First-principles data

Formula	Symmetry	Case	Theory	Remark	Result
monoclinic CaBiBS$_{4}$	C2/m, monoclinic	two-dimensional structure, layer count 2	LDA	-	hole mass (harmonic mean over directions) 0.519 m_e
monoclinic LaAlNb$_{2}$O$_{8}$	P2, monoclinic	-	TASK	doubtful	hole mass (harmonic mean over directions) 2.642 m_e
orthorhombic Ba$_{2}$SiS$_{4}$	Ama2, orthorhombic	-	LDA	-	hole mass (harmonic mean over directions) 1.166 m_e
rhombohedral Na$_{2}$Li$_{2}$SrP$_{2}$	R$\bar{3}$m, rhombohedral	-	rev-vdW-DF2	doubtful	hole mass (harmonic mean over directions) 0.418 m_e
monoclinic Cd$_{3}$HgMg$_{4}$S$_{2}$Se$_{6}$	Cm, monoclinic	-	r²SCAN	-	hole mass (harmonic mean over directions) 0.392 m_e; energy of mixing from Cd2Mg2SSe3 and Hg2Mg2SSe3 in the P3m1 structure -2.871 meV/atom
orthorhombic CsHg$_{2}$InSe$_{4}$	I222, orthorhombic	-	r²SCAN+D3(BJ)-ATM+SOC	doubtful	hole mass (harmonic mean over directions) 1.498 m_e
monoclinic AlGa$_{2}$Si$_{3}$P$_{3}$	Cm, monoclinic	-	BEEF-vdW	-	hole mass (harmonic mean over directions) 0.292 m_e; energy of mixing from AlSiP and GaSiP in the R3m structure 1.021 meV/atom
orthorhombic SnPbSb$_{2}$O$_{4}$Cl$_{2}$	Amm2, orthorhombic	-	r²SCAN	-	hole mass (harmonic mean over directions) 1.049 m_e